Simulation summary

With rev-vdW-DF2, we obtain for the reaction Co(iPr-amd)2* → Co(iPr-amd)* + iPr-amd* on Al/Co-terminated CoAl(110) (iPr-amd: N,N'-diisopropylacetamidinate) (remark: this method missed its lab check; the program warned about an electronic state; the saddle has no imaginary mode on a rigid slab; DFT didn't follow the whole path) a transition-state energy relative to the adsorbed reactant of 0.62 eV.
With binary-encounter-Bethe (BEB) theory on Hartree-Fock orbitals with an ωB97M-V threshold, we obtain for gaseous Mo(OH)4 (name: tetrahydroxomolybdenum) (remark: not checked against measurements; Hartree-Fock's electronic state may differ from DFT's) a total electron ionization (EI) cross-section maximum of 11.1 Å² and a position of the maximum in the electron ionisation cross-section of 96 eV.
Calculations on MoCl5 adsorbed on a full inhibitor layer of acetic acid (bound by AcOH + OH* → C2H3O2* + H2O; 4.1 per nm²), less one molecule per cell, on amorphous TiO₂ with 4.1 OH/nm² (1.46 nm² surface unit cell) with transition-state theory on HSE06-D3(BJ)//r2SCAN+rVV10 (remark: not checked against measurements; one patch of a glass that a learned potential made; with estimated vibrations) yield an Arrhenius activation energy of molecular desorption at 400 °C of 1.29 eV, a log10 of the molecular desorption rate constant in s⁻¹ at 250 °C of 6.1, a log10 of the molecular desorption rate constant in s⁻¹ at 400 °C of 8.9 and a log10 of the molecular desorption rate constant in s⁻¹ at 550 °C of 10.7.
Calculations on the reaction Ga(NH3)2* + 3 F* → Ga vacancy + GaF3(NH3)2(g) at a top Ga atom (originally bonded to 5 F) on fivefold site of GaF₃(011̄2) (surface unit cell of 2.01 nm²) with HSE06-D3(BJ)//r2SCAN+rVV10 (remark: not checked against measurements; a state may be metastable) yield an E_des of the etch product of 4.30 eV.
Calculations on the reaction Ta(NH)I4* → TaI4* + NH* on N-terminated ε-TaN(10-11) with rev-vdW-DF2 (remark: this method missed its lab check) yield a transition-state energy relative to the adsorbed reactant of 1.15 eV.
With r2SCAN+rVV10//rev-vdW-DF2, we obtain for the reaction CNH* → NH* + C* on Cu(111) (remark: not checked against measurements) a ΔE_rxn (species adsorbed separately) of 1.65 eV.
Calculations on the gas-phase dissociative ionization e⁻ + SiFBrI2 → SiFI2⁺ + Br + 2 e⁻ with r2SCAN-D4//ωB97X-D3(BJ) (remark: not checked against measurements) yield an E_th (thermochemical, 0 K) of 11.37 eV.
With PBEsol ΔSCF on r2SCAN+rVV10 geometries, we obtain for a C atom (in C2H6N; bonded to 3 H and N; one of 2 alike) of the adsorbed product of the step SiMe3(NMe2) → SiMe3* + NMe2* on bare β-Ga₂O₃ (010) surface (coverage = 0.73/nm2) (remark: not checked against measurements; the surface is metastable, as it has a lower form; the product may have lower forms) a C 1s core-level shift relative to C bonded to 3 H and one N in gas-phase SiMe3(NMe2) of -0.09 eV.
With r2SCAN+rVV10, we obtain for Re (single atom) / free-standing pristine 1L 1T-PtS₂ (remark: this method missed its lab check; may not be converged; a second code binds it more weakly) a maximum binding energy over all sites, relative to the free atom (positive = bound) of 4.94 eV and an E_TS (through-sheet penetration, free atom = 0) of -3.20 eV.
Calculations on RhH(PF₃)₃ adsorbed on the Al/Rh-terminated RhAl(110) surface with rev-vdW-DF2 (remark: some starts fell apart, so it may be short-lived) yield an adsorbate net charge from Bader charge analysis of -1.00 e, a ΔΦ (after minus before adsorption) at one adsorbate per 1.77 nm² of 0.28 eV and a harmonic ν_max of the adsorbate of 1351 cm-1.
With HSE06 on r2SCAN geometries, we obtain for a Zn atom (neighbours O at 1.91, 1.91 and 2.06 Å; nearest metal Ga at 3.05 Å; 2.19 Å from the defect) at an O vacancy (charge +2; the missing O was bonded to 1 In and 3 Zn; nearest metals Zn at 2.2 Å, In at 2.2 Å, Zn at 2.4 Å, Zn at 2.5 Å and Zn at 3.3 Å) in amorphous InGaZnO₄ (remark: such values missed their lab check; a learned potential made the glass) a ⁶⁷Zn quadrupolar coupling constant C_Q of 39.3 MHz and a quadrupolar asymmetry parameter η_Q of 0.82.
Calculations on an O atom (bonded to 1 H at 0.98 Å, 1 Ga at 1.93 Å and 1 In at 2.24 Å; bonded to the added H; 6.1 Å into the amorphous In3GaZn2O8 from the interface) at Sn on In's site with added H (charge +2; 4.4 Å into the amorphous In3GaZn2O8 from the interface) in a stack of amorphous HfO2 on amorphous In3GaZn2O8 with PBEsol ΔSCF on HSE06 geometries (remark: atoms' shifts narrowly missed their lab check; one small model of the interface) yield a defect-induced shift in the O 1s binding energy of the same atom of 2.33 eV, an initial-state O 1s binding energy shift relative to the same atom in the defect-free structure of 1.65 eV and a ΔE_B^final(O 1s), screening term only, vs. the same atom without the defect of 0.68 eV.
Calculations on an In dangling bond (backed by two As and one O) with added OH near the interface of HfO2 on In-terminated InAs(001) (0.2 Å inside InAs from interface 1, the cation-terminated top InAs (001) surface capped by HfO₂) with HSE06 (remark: one site in one model; the site was built around H, so may be tight; a lower structure may be missing; the passivant also bonds to other atoms; a nearby site is lower; a lower state of another sort isn't counted; not checked against measurements) yield a binding energy with respect to a gas-phase OH radical, positive when bound, with charge q = 0 before and after of 3.80 eV, a binding energy (positive if bound) relative to a free OH radical (Fermi level at the VBM of InAs) of 2.79 eV, a binding energy (positive if bound) relative to a free OH radical (Fermi level at mid-gap of InAs) of 2.91 eV and a binding energy (positive if bound) relative to a free OH radical (Fermi level at the CBM of InAs) of 3.04 eV.
With r2SCAN-D4//ωB97X-D3(BJ), we obtain for gaseous MoCl3Br2⁻ (triplet, anion of: dibromotrichloromolybdenum) (remark: the singlet is spin-contaminated, so the true gap is probably about twice this) a triplet-to-singlet electronic energy change of 0.48 eV.
With r2SCAN-D4//ωB97X-D3(BJ), we obtain for I⁻ production by DEA to gas-phase SiHClI₂ with SiHClI as the neutral fragment (remark: not checked against measurements) an E_th (thermochemical, 0 K) of -0.07 eV.
Calculations on LaI (P63/mmc) (r2SCAN structure) with r2SCAN + SOC + Boltzmann transport with a constant mean free path (remark: not checked against measurements; the structure isn't fully relaxed; without dispersion, so weakly bound layers or chains may lie too far apart) yield a transverse orbital magnetoresistance Δρ/ρ at Bλ = 100 T nm (averaged over three axes) of 4.0 %, a transverse orbital magnetoresistance Δρ/ρ at Bλ = 1000 T nm (averaged over three axes) of 150 %, an orbital Δρ_∥/ρ_0 averaged over three axes at Bℓ = 100 T·nm of 1.1 % and an orbital Δρ_∥/ρ_0 averaged over three axes at Bℓ = 1000 T·nm of 17 %.
With r2SCAN on r2SCAN+rVV10 geometries, we obtain for reacted H2O (split into OH (on Ta) and H (on Ta)) on bare Ta(110) (coverage 0.81 per nm²) (remark: other products may be lower) an adsorbate-modified work function of 4.47 eV.
With B2GP-PLYP-D3(BJ)//ωB97X-D3(BJ), we obtain for the gas-phase electron-impact dissociative ionization MgI + e⁻ → I⁺ + Mg + 2e⁻ (remark: not checked against measurements) an E_th (thermochemical, 0 K) of 12.25 eV.
Calculations on an ordered monolayer of the carboxylic acid C11H5F17O2 (R-COOH → RCOO* + H*, R = 1H,1H,2H,2H-perfluorodecyl, H* on a surface anion) on clean Cu₂O(111) with BEEF-vdW on rev-vdW-DF2 geometries (remark: not checked against measurements; a non-stoichiometric surface may be more stable; a small difference, which magnifies errors; at one density or more, protons moved, so the layer isn't quite the equation's product; at one density or more, includes a rearrangement of the surface; at one density or more, the reference surface relaxed to a lower form) yield a differential reaction energy per molecule from 1.61 to 2.15 molecules/nm² (negative = favorable) of -2.3 eV.
Calculations on the electron-induced dipolar dissociation of gaseous SiF₃(NH₂) into F⁻ and SiF₂(NH₂)⁺ with ωB97M-V//ωB97X-D3(BJ) (remark: not checked against measurements) yield an E_th (thermochemical, 0 K) of 11.14 eV.
With scalar-relativistic r2SCAN, we obtain for the Cl–I pair (neutral atoms, isolated) (lowest-lying state found, taken as positive with the positive pole at I) a dipole moment with the atoms 1.2 Å apart of -2.17 D, a dipole moment with the atoms 1.3 Å apart of -2.03 D, a dipole moment with the atoms 1.4 Å apart of -1.76 D, a dipole moment with the atoms 1.5 Å apart of -1.43 D, a dipole moment with the atoms 1.6 Å apart of -1.08 D and a dipole moment with the atoms 1.8 Å apart of -0.40 D.
With HSE06 on r2SCAN geometries, we obtain for an In atom (bonded to 5 O; 3.84 Å from the defect) at interstitial H (charge -1; as H on metal; nearest metals Zn at 1.6 Å, Zn at 2.0 Å, Ga at 2.5 Å, In at 3.2 Å and In at 3.2 Å) in amorphous indium gallium zinc oxide with an atomic ratio of In:Ga:Zn = 4:2:3 (remark: such values missed their lab check, which had only other elements; a learned potential made the glass; usually not the lowest form at this charge; the sign means little, as η is near 1) a C_Q (e²qQ/h) of ¹¹⁵In of 93 MHz.
With HSE06, we obtain for monoclinic (P21/c) Hf0.5Zr0.5O2 with Pb on 9.38% of the cation sites and compensating vacancies on 4.69% of the O sites (stress-free, one quasi-random Zr15Hf14Pb3O61 cell) an average low-frequency dielectric constant at constant strain of 21.0, an ε_min^S (static, smallest principal value) of 18.5, an intermediate principal clamped static permittivity ε^S of 21.1 and a highest principal static relative permittivity at constant strain of 23.4.
Calculations on an O vacancy near the (0001)-oriented 4H-SiC/Al₂O₃ interface (2.2 Å into the amorphous Al2O3 from interface 2, the C face, (000-1), of 4H-SiC against Al2O3, at a site bonded to 3 Al, Fermi level at the VBM of 4H-SiC, against O2 molecules) with HISS (remark: one site in one model; includes a wider rearrangement of the stack; not checked against measurements) yield a formation energy of the +1 charge state of 4.34 eV.